First-principles data

gaseous Nd(C5H4SiMe3)3 (C5H4SiMe3 has SMILES C[Si](C)(C)c1cc[cH-]c1) (from the crystal with space group Pbca, 8 formula units per primitive cell) was studied in rev-vdW-DF2, where its dipole moment equals 1.18 D and its mean Nd-C bond length equals 2.786 Å.
Within rev-vdW-DF2, gaseous Ca2(C9H21N2O)2(hmds)2 (C9H21N2O has SMILES CCC([O-])(CN(C)C)CN(C)C) (from the crystal with space group Pbca, 4 formula units per primitive cell, hypothetical packing copied from the Sr analogue) is found to have a dipole moment of 0.00 D, a mean Ca-N bond length of 2.553 Å, a mean Ca-O bond length of 2.255 Å and a mean bridged Ca-Ca distance of 3.629 Å.
gaseous Hf(OSiH2OSiH2OSiH2OSiH2I)I3 was studied in ωB97X-D3(BJ), where its dipole moment equals 4.89 D.
gaseous Rh(SiH3)2(hfac)(CO)2 (hfac: hexafluoroacetylacetonate) was studied in ωB97X-D3(BJ), where its dipole moment equals 2.00 D.
Within ωB97X-D3(BJ), gaseous Cu(P(CH3)3)(CH3) is found to have a dipole moment of 6.85 D.
gaseous MoH(CH3CH2O)Cp2 was studied in ωB97X-D3(BJ), where its dipole moment equals 2.63 D.
Within ωB97X-D3(BJ), gaseous MoO(CH3S)Cl3 is found to have a dipole moment of 4.06 D.
gaseous Mo(cyclo[CH2CHCHCHCHCHCH])(Si(OSiH3)3)(CH3)(CO)2 was studied in ωB97X-D3(BJ), where its dipole moment equals 4.49 D.
Within ωB97X-D3(BJ), gaseous RuH(NHSi(OSiH3)3)(C2H5)Cp(CO) (remark: a species has a lower, rearranged form) is found to have a dipole moment of 4.97 D.
gaseous Ti(N(CH3)2)3(SiHCl2) was studied in ωB97X-D3(BJ), where its dipole moment equals 5.29 D.
Within ωB97X-V, gaseous Ru(Me-amd)(CH3O)(CO)2 (Me-amd: N,N'-dimethylacetamidinate) is found to have a dipole moment of 3.77 D.
gaseous Cu(nacnac)(SMe2) (name: (dimethyl sulfide)(N,N'-dimethyl-2,4-pentanediiminato)copper) was studied in ωB97M-V without VV10//ωB97X-D3(BJ), where its dipole moment equals 3.48 D.
gaseous Ti(PH2)I3 was studied in ωB97X-D3(BJ), where its dipole moment equals 0.46 D.
Within rev-vdW-DF2, gaseous Li(hmds)(C5H13NO) (C5H13NO has SMILES COCCN(C)C) (from the crystal structure (P21/c, Z = 4, primitive cell), disordered in reality, modelled as ordered) is found to have a dipole moment of 8.97 D, a mean Li-N bond length of 1.993 Å and a mean Li-O bond length of 1.953 Å.
gaseous CH3N(CH3)Si(N(CH3)2)(SiHCl2)N(CH3)CH3 was studied in ωB97X-D3(BJ), where its dipole moment equals 3.30 D.
Within rev-vdW-DF2, gaseous Ni3(hfac)6 (from the crystal structure (P21/c, Z = 4, primitive cell), disordered in reality, modelled as ordered) is found to have a dipole moment of 0.94 D and a mean Ni-O bond length of 2.026 Å.
Within rev-vdW-DF2, gaseous Cr(C13H14)(CO)3 (C13H14 has SMILES C=CCC1=C(C)Cc2ccccc21) (from the crystal with space group P21/c, 4 formula units per primitive cell) is found to have a dipole moment of 6.41 D and a mean Cr-C bond length of 2.089 Å.
Within ωB97X-D3(BJ), gaseous Zr(CH3N(CH3)NH)F3 is found to have a dipole moment of 5.10 D.
gaseous Mo(CH3O)Cp(CO)3 was studied in ωB97X-D3(BJ), where its dipole moment equals 3.34 D.
gaseous Cr(C9H14Si)2 (C9H14Si has SMILES C[Si](C)(C)c1ccccc1) (from the P212121 polymorph, 4 formula units per primitive cell) was studied in rev-vdW-DF2, where its dipole moment equals 0.01 D and its mean Cr-C bond length equals 2.139 Å.
Within ωB97X-D3(BJ), gaseous IrH2(CH3O)(CO)3 is found to have a dipole moment of 2.37 D.
Within ωB97X-D3(BJ), gaseous Ni(acac)I (acac: acetylacetonate) is found to have a dipole moment of 6.05 D.
Within ωB97X-D3(BJ), gaseous SiCl(CH3)(OH)2 is found to have a dipole moment of 0.97 D.
gaseous WO2(CH3O)2 was studied in ωB97X-D3(BJ), where its dipole moment equals 3.42 D.